PBEsol gives an Y(La) center in La-Cu compound LaCu2 in P6/mmm, hexagonal (1 in 12) a density of states within about 0.4 eV of the Fermi energy of 0.651 states/eV per atom.
r2SCAN predicts that a C(N) center in lithium manganese nitride (Li2MnN2) in P-3m1, trigonal (6.25% C) has a total spin moment per cell of 23 μB and a largest atomic spin magnetic moment of 2.671 μB.
PBEsol predicts that a (001) slab of CrB-type BaPb (7.2 Å film) has a mean nearest-neighbour distance of 3.318 Å, a distance between the top and bottom atomic planes of the slab of 4.836 Å and a shortest interatomic distance of 3.027 Å.
r2SCAN gives an O(N) center (next to 1 In and 5 Sc) in ordered Sc0.75In0.25N in P4/mmm, tetragonal (1 in 16) a substitutional energy of -2.70 eV.
MACE-MPA-0 (machine-learned potential) predicts that W2Mo in Cmmm has a mean atomic volume of 15.9 Å³/atom.
PBE gives Mg3Zn2CdS3Se3 in Cm, monoclinic a mean atomic volume of 24.3 Å³/atom.
RPBE+D3 predicts that a (11-20) slab of MgZnSSe in P3m1, trigonal (6.1 Å film) has a valence band maximum below the vacuum level of 6.02 eV.
r2SCAN predicts that the (010) surface of MnP-type PdSi in Pnma (6.9 Å film) (remark: doubtful: it includes the strain energy of another functional's geometry) has a surface energy σ of 1.49 J/m2.
HSE06 predicts that lead tin selenide (Pb4SnSe5) in I4/mmm, tetragonal (remark: doubtful: the step to a band edge, which was taken from another method's bands, may not hold here) has a calculated direct gap E_g,dir of 0.216 eV.
PBEsol gives a (11-20) slab of BAlNP in R3m, rhombohedral (6.3 Å film) an electron affinity χ of 3.95 eV.
PBEsol gives a neutral Vac(Ca) center in calcium nickel oxide (CaNi2O4) in C2/c, monoclinic (28-atom cell) a mean outward NN displacement Δr around the defect of 0.261 Å and a greatest distance moved by any host atom of 1.169 Å.
LDA predicts that a 2D sheet of r-boron nitride (4 layers) has an energy of cleavage of 0.19 J/m2.